Computed values

formula; space group; system; theory; remark; result
V_O with 2 added H near the a-La2O3/a-HfO2 interface; -; within non-crystalline HfO2, 0.5 Å from interface no. 1; r2SCAN meta-GGA; "one site in one model; a metastable level in HSE06; its depth differs with its charge; the same calculation in HSE06 missed its lab check"; transition level above valence band of amorphous La2O3 (+1/0) 1.03 eV
AlH2(N(CH3)2) adsorbed on Al/Cu-terminated θ-CuAl2(101); -; -; RPBE//rev-vdW-DF2; the same calculation in rev-vdW-DF2 missed its lab check on binding energies; "harmonic free energy of adsorption at 10 Pa (200 °C) 0.33 eV; harmonic free energy of adsorption at 10 Pa (300 °C) 0.60 eV; harmonic free energy of adsorption at 10 Pa (400 °C) 0.88 eV"
first-order saddle point for water cleavage of the In-O bond of In(OH)F(H2O)-OIn(OH)2(H2O) (a cluster model of In2O3) in the aqueous phase; -; "3 further explicit waters, in pure water, hydrolysis; at this point: In-O breaks"; ωB97M-V/SMD//B3LYP-D4; -; In-O Wiberg bond order (bond to the leaving group) 0.07
Cu substituting for Ni at the coincidence interface of NiAl(110) with Si-terminated 3C-SiC(111); -; one solute atom per 1.16 nm², matched at 10:14 surface cells, rotated by 10.9°, SiC strained by 1.4% and -0.6%; RPBE; "the same calculation in r2SCAN missed its lab check; an idealized interface, with no sites tried inside the SiC; includes a transfer of charge that parted faces wouldn't have"; Rice-Wang change in the work of separation per solute atom (negative if embrittling) (solute on the SiC fracture surface) 0.63 eV
wurtzite aluminium nitride; P63mc; nitrogen antisite on the aluminum site, charge +3, Cs symmetry, local vibrational mode: the highest of 2, mainly a stretch of N-N; HSE06 at r2SCAN's lattice; -; harmonic wavenumber 1226 cm-1
amorphous In-Ga-Zn oxide (In:Ga:Zn = 1:3:6); -; "O atom (bonded to 1 Ga and 3 Zn; 2.79 Å from the defect) at an O vacancy holding one H (charge -1; as H on metal; the missing O was bonded to 1 In, 1 Ga and 2 Zn; nearest metals Zn at 1.9 Å, Zn at 2.0 Å, Ga at 2.0 Å, In at 2.2 Å and Zn at 2.8 Å)"; r2SCAN meta-GGA; "such values missed their lab check; a learned potential made the glass; it may ionize in a larger cell; metals trap two of the electrons, and in HSE06 such forms are almost never as stable as charge +1"; "quadrupole coupling C_Q of ¹⁷O 3.24 MHz; field-gradient asymmetry η 0.40"
F-precovered Mo(321) (10.8 F per nm²) with adsorbed SiH3; -; slab area 1.11 × 10⁻¹⁴ cm² per cell; r2SCAN+rVV10//rev-vdW-DF2; "the same calculation in rev-vdW-DF2 missed its lab check on clean surfaces; the layer rearranges into a higher form than its reference, and a lower one may exist"; "formation energy (against SiH4(g) and H2(g)) -0.94 eV; change in adsorption energy from the clean surface (positive if weaker) 1.79 eV"
theta-Al2O3; C2/m; vacancy of O, on the O site with 3 Al neighbours at a mean 1.79 Å, net spin 0 μB at charge 0 and 1 μB at charge -1; HISS; -; "mass-weighted displacement ΔQ between the charge states (0/-1) 1.51 amu^½ Å; largest displacement of an atom between the charge states (0/-1) 0.13 Å"
amorphous Ga-Zn oxide (Ga:Zn = 1:2); -; "O atom (bonded to 1 Ga and 2 Zn; to 1 Ga and 3 Zn without the defect; 1.42 Å from the defect) at interstitial H (charge -1; as a hydroxyl; nearest metals Zn at 2.2 Å, Zn at 2.4 Å, Zn at 2.4 Å, Zn at 2.5 Å and Zn at 2.6 Å)"; r2SCAN meta-GGA; "such values missed their lab check; a learned potential made the glass; metals trap two of the electrons, and in HSE06 such forms are almost never as stable as charge +1; includes a lasting rearrangement of the glass; the sign means little, as η is near 1"; "quadrupole coupling C_Q of ¹⁷O -3.78 MHz; field-gradient asymmetry η 0.90"
amorphous In-Ga-Zn oxide (In:Ga:Zn = 2:1:2); -; "O atom (bonded to 3 In and 1 Zn; 3.31 Å from the defect) at an O vacancy holding one H (charge -1; as H on metal; the missing O was bonded to 1 Ga and 3 Zn; nearest metals Zn at 1.7 Å, Ga at 2.1 Å, Zn at 2.5 Å, Zn at 2.8 Å and In at 2.8 Å)"; LAK on r2SCAN geometries; "such values missed their lab check; a learned potential made the glass; it may ionize in a larger cell; metals trap two of the electrons, and in HSE06 such forms are almost never as stable as charge +1"; quadrupole coupling C_Q of ¹⁷O -2.46 MHz
clean TiN(100); -; "Ta atom (in C12H29N3Ta; bonded to 3 N, and to N of the surface) of the adsorbed product of the step Ta(NtBu)(NEt2)3 → Ta(NtBu)(NEt2)2* + NEt2*, adsorbed at an areal density of 0.86/nm²"; r2SCAN ΔSCF on r2SCAN+rVV10 geometries; "not checked against measurements; the product may have lower forms; less sure for a transition metal in a compound"; "core-level Ta 4f7/2 binding-energy shift (relative to Ta bonded to 4 N in gaseous Ta(NtBu)(NEt2)3, after adding the adsorbate-free surface's work function) -2.08 eV; initial-state part of the Ta 4f7/2 shift (relative to Ta bonded to 4 N in gaseous Ta(NtBu)(NEt2)3, after adding the adsorbate-free surface's work function) 0.56 eV; final-state (screening) part of the Ta 4f7/2 shift (relative to Ta bonded to 4 N in gaseous Ta(NtBu)(NEt2)3, after adding the adsorbate-free surface's work function) -2.64 eV"
Zr–O cleavage reaction ZrF3–OSi(OH)3 + HF + H3O⁺ in water (zirconium silicate cluster model); -; 3 extra explicit H2O, [preassociated etchant] = 1 M, via initial coordination of the entering group to the metal; LC-ωPBE-D3(BJ)/SMD//B3LYP-D4; "this method missed its lab check; the change with temperature is unreliable; the metal has fewer neighbors than in many solids, so may react far more easily than its film; the metal may hold too few waters; ωB97M-V's barriers on metals are below measured ones; forms with a further bridge, which can be much lower, were left out"; log10 of the Eyring rate per bond in s⁻¹ (80 °C, 1 mol/L of preassociated etchant) 7.6
α-cristobalite SiO2(101) with 4.9 single silanols per nm²; -; "band of the antisymmetric Si-C stretch of CH3 bonded to Si (mixed with the rock of CH3 bonded to Si; skeletal bend at Si bonded to two C, N and O; one mode per cell) at the reacting site after the step O-H* + SiMe3(NC4H8) → O-SiMe2(NC4H8)* + CH4, 1.6 nm² cell"; r2SCAN+rVV10; the product may have lower forms; "mean length of the stretching bonds 1.852 Å; Cartesian force constant between the bond's two atoms (along the bond) 15.7 eV/Å²; share of the named motion in the band 55 %"
exchange reaction SiHF3(g) + AlH3(g) → SiH2F2(g) + AlH2F(g); -; -; CCSD(T)//ωB97X-D3(BJ); not checked against measurements; reaction enthalpy at 298 K -29.0 kJ/mol
Al_Ga near the a-Al2O3/a-InGaZnO4 interface; -; a-InGaZnO4 side, 2.2 Å from interface 1, site with 5 O nearest neighbors; HSE06 hybrid DFT; "one site in one model; a metastable level; includes a wider rearrangement of the stack; this method missed its lab check"; "transition level above valence band of amorphous InGaZnO4 (+1/0) 0.89 eV; transition level below conduction band of amorphous InGaZnO4 (+1/0) 1.73 eV; transition level above valence band of amorphous Al2O3 (+1/0) 0.48 eV; transition level below conduction band of amorphous Al2O3 (+1/0) 4.96 eV"
an extra Mg atom in amorphous Ru72B28; -; relaxed from the largest voids, mean over sites; PBEsol on r2SCAN geometries; "not checked against measurements; a learned potential made the glass; other atoms move most in some hops"; solution energy at the easiest hop's saddle (against bulk Mg) 3.01 eV
wurtzite zinc(II) oxide; -; ruthenium substituting for zinc, charge 0, spin 2, about Cs symmetry, nucleus: O with 4 Zn at 1.96 to 1.98 Å, 5.0 Å from the atom with the most spin, mean of 4 alike; HSE06 hybrid DFT; -; "isotropic ¹⁷O hyperfine coupling a -0.78 MHz; axial ¹⁷O hyperfine coupling b (A∥ = a + 2b) -0.16 MHz; net spin on the atom (in its Voronoi cell) 0.002 electrons; net p spin on the atom (in its PAW sphere) 0.002 electrons"
monoclinic zirconium oxide; P21/c; tellurium substituting for oxygen, charge -1, spin 1/2, on the O site with 3 Zr at a mean 2.09 Å, about C1 symmetry, nucleus: Te with 4 Zr at 2.60 to 2.93 Å and 5 O at 2.71 to 2.99 Å, part of the defect, 2.6 Å from the atom with the most spin; DD-PBE0 on HSE06 geometries; the isotropic part lacks core polarization; "isotropic ¹²⁵Te hyperfine coupling a 78.8 MHz; axial ¹²⁵Te hyperfine coupling b (A∥ = a + 2b) 4.54 MHz"
beta-gallia; -; oxygen monovacancy neighboring carbon substituting for oxygen, 4-fold Ga-coordinated O site (mean distance 2.01 Å) and 3-fold Ga-coordinated O site (mean distance 1.87 Å), total magnetic moment 1 μB for q = -1 and 0 μB for q = -2, metastable configuration for q = -1; DD-r2SCAN; "one charge is never the lowest (negative U); such barriers missed their lab check, and real ones can be far lower"; "classical capture barrier from the configuration-coordinate curves (electron capture at charge -1) 0.01 eV; Marcus capture barrier (electron capture at charge -1) 0.03 eV"
amorphous In-Zn-O with In:Zn = 2:1; -; "In atom (bonded to 6 O; 3.57 Å from the defect) at an O vacancy (charge +2; the missing O was bonded to 2 In and 1 Zn; nearest metals Zn at 1.5 Å, In at 2.1 Å, Zn at 2.7 Å, In at 2.9 Å and Zn at 3.1 Å)"; r2SCAN meta-GGA; "not checked against measurements; a learned potential made the glass; without the cell's charged background, about 0.2 eV higher per unit of positive charge; with the core hole its sign may differ"; "initial-state In 1s binding-energy shift (relative to its element's mean in the defect-free film) -0.41 eV; initial-state In 1s binding-energy shift (relative to the same atom without the defect) -0.26 eV"
reactant complex of the gas-phase oxidative addition Ru(CH3)Cp(CO) + Cl2 → Ru(CH3)CpCl2(CO); -; in the singlet electronic state; ωB97M-V//ωB97X-D3(BJ); not checked against measurements; enthalpy at 298 K relative to the separated reactants -72.8 kJ/mol
reaction Ru(Me-amd)2(CO)2* → Ru(CH3NC(CH3)NCH2)(Me-amd)(CO)2* + H* on Ru(0001) precovered with 4.4 C2H5 per nm²; -; 1.59 nm² cell, Me-amd: N,N'-dimethylacetamidinate; rev-vdW-DF2; "this method missed its lab check on clean surfaces' barriers; the layer rearranges into a higher form than its reference, and a lower one may exist; the search may have missed a lower arrangement of the layer"; "activation barrier from the adsorbed reactant 0.49 eV; energy of the transition state relative to the gas-phase reactant -1.43 eV"
aqueous cleavage of the Ge-O bond of GeH(GeH3)2-OH (a cluster model of germanium) by acid hydrolysis with H3O⁺; -; 3 additional explicit water molecules, 1 M etchant, associative mechanism; ωB97M-V/SMD//B3LYP-D4; this method missed its lab check; "Gibbs energy of the reactant complex relative to the separated reactants (25 °C) 15.9 kJ/mol; Gibbs energy of the intermediate relative to the separated reactants (adduct, 25 °C) 15.7 kJ/mol; Gibbs energy of the product complex relative to the separated reactants (25 °C) 17.3 kJ/mol"
amorphous In-Ga-Zn-O (In:Ga:Zn = 4:1:1); -; "O atom (bonded to 3 In and 1 Zn; 2.79 Å from the defect) at an O vacancy holding one H (charge -1; as H on metal; the missing O was bonded to 3 In; nearest metals In at 1.4 Å, In at 2.2 Å, In at 2.6 Å, In at 3.6 Å and Ga at 3.8 Å)"; r2SCAN meta-GGA; "not checked against measurements; a learned potential made the glass; metals trap two of the electrons, and in HSE06 such forms are almost never as stable as charge +1; includes a lasting rearrangement of the glass; without the cell's charged background, about 0.2 eV higher per unit of positive charge; with the core hole its sign may differ"; "initial-state O 1s binding-energy shift (relative to its element's mean in the defect-free film) -0.40 eV; initial-state O 1s binding-energy shift (relative to the same atom without the defect) 0.07 eV"
CuCl2(001) surface; -; reaction Cu* + 2 Cl* + 2 SMe2(g) → Cu vacancy + CuCl2(SMe2)2(g) at a top Cu atom (originally bonded to 4 Cl), periodic surface cell, 1.67 nm² in area; r2SCAN+rVV10; "not checked against measurements; a lower magnetic state may exist"; overall reaction energy per atom removed 1.31 eV
bare Si(100), with buckled dimers (p(2×2)); -; "N atom (in C8H21N2Si; bonded to H, C and Si) of reacted SiH2(NHtBu)2 (split into C8H21N2Si (on Si) and H (on Si)), coverage 0.42 per nm²"; r2SCAN+rVV10; other products may be lower; "bond length N-H 1.01 Å; bond length N-C 1.48 Å; bond length N-Si 1.70 Å; height above the adsorbate-free surface's top heavy atom 3.2 Å"
NH2 substituting for Se in freestanding monolayer 2H-WSe2; -; -; r2SCAN+rVV10; such values missed their lab check; transition level below conduction band (0/-1) -0.24 eV
H2O adsorbed on a (111) rhodium surface already carrying 1.9 acetylacetonate groups per square nanometer; -; 1.57 nm² cell, acac: acetylacetonate; r2SCAN+rVV10//rev-vdW-DF2; "the same calculation in rev-vdW-DF2 missed its lab check on clean surfaces; the slab's lower magnetic state isn't used; the clean surface's cell may differ in width"; change in adsorption energy from the clean surface (positive if weaker) -0.32 eV
gas-phase dissociation AsMe2(tBu) → AsMe(tBu) + CH3; -; -; B2GP-PLYP-D3(BJ)//ωB97X-D3(BJ); not checked against measurements; bond dissociation energy at 0 K 2.69 eV
amorphous In-Ga-Zn-O (In:Ga:Zn = 5:1:3); -; "Zn atom (bonded to 5 O; 2.96 Å from the defect) at interstitial H (charge +1; as a hydroxyl; nearest metals Ga at 2.3 Å, In at 2.5 Å, Ga at 2.8 Å, In at 2.9 Å and Zn at 3.0 Å)"; LAK on r2SCAN geometries; "such values missed their lab check; a learned potential made the glass; includes a lasting rearrangement of the glass"; quadrupole coupling C_Q of ⁶⁷Zn -22.5 MHz
clean Cu2O(111); -; "surface Cu atom (bonded to 2 H and O, and to B of the adsorbate; 0.5 Å below the adsorbate-free surface's top heavy atom) beside reacted B2H6 (rearranged), adsorbed at an areal density of 0.81/nm²"; r2SCAN ΔSCF on r2SCAN+rVV10 geometries; "its lab check passed, but had no case like this; another termination may be more stable; the surface is metastable, as it has a lower form; includes a rearrangement of the slab; other products may be lower; less sure for a transition metal in a compound"; "core-level Cu 2p3/2 binding-energy shift (relative to the substrate's own line) 0.49 eV; initial-state part of the Cu 2p3/2 shift (relative to the substrate's own line) -0.12 eV; final-state (screening) part of the Cu 2p3/2 shift (relative to the substrate's own line) 0.61 eV"
H interstitial near the Ge(001) interface with Al2O3; -; 3.9 Å into the Ge from interface 1, the upper (001) face of Ge against Al2O3, bonded to 2 Ge at charge +1, bonded to 1 Ge at charge -1; HSE06 hybrid DFT; "one site in one model; this method missed its lab check"; "transition level above valence band of Ge (+1/-1) 0.35 eV; transition level below conduction band of Ge (+1/-1) 0.32 eV; transition level above valence band of amorphous Al2O3 (+1/-1) 2.63 eV; transition level below conduction band of amorphous Al2O3 (+1/-1) 2.81 eV"